First-principles data

[r²SCAN] β-gallia, O monovacancy, charge 0, on the O site with 3 Ga at 1.84 to 1.94 Å (remark: such values missed their lab check, which had only other elements): Ga 2p binding-energy shift from the defect-free crystal in the initial-state approximation (average of 2 atoms 1.6 Å from the defect center) = 0.07 eV, Ga 2p XPS binding energy shift from the pristine host (initial-state approximation, one atom 2.1 Å away from the defect center) = 0.53 eV, Ga 2p XPS binding energy shift from the pristine host (initial-state approximation, one atom 3.4 Å away from the defect center) = 0.07 eV
[r²SCAN] wurtzite GaN [P63mc], As on N's site next to interstitial F, charge -1 (remark: such values missed their lab check, which had only other elements): Ga 2p XPS binding energy shift from the pristine host (initial-state approximation, one atom 0.2 Å away from the defect center) = -0.63 eV, Ga 2p XPS binding energy shift from the pristine host (initial-state approximation, one atom 3.1 Å away from the defect center) = -0.36 eV, Ga 2p binding-energy shift from the defect-free crystal in the initial-state approximation (average of 2 atoms 3.2 Å from the defect center) = -0.56 eV, Ga 2p binding-energy shift from the defect-free crystal in the initial-state approximation (average of 3 atoms 3.5 Å from the defect center) = -0.14 eV, Ga 2p XPS binding energy shift from the pristine host (initial-state approximation, one atom 4.4 Å away from the defect center) = -0.30 eV